r2SCAN+U run on Co3La2O9Sr (P-1) finished: hole mass (at 23° from [11−1]) = 0.34 m_e, hole mass (at 28° from [1−10]) = 0.94 m_e, hole mass (at 21° from [011]) = 1.8 m_e
DFT-r2SCAN run on IrMg2Na3O6 (C2/m) finished: hole mass (along b) = 1.6 m_e, hole mass (at 2° from a) = 3.8 m_e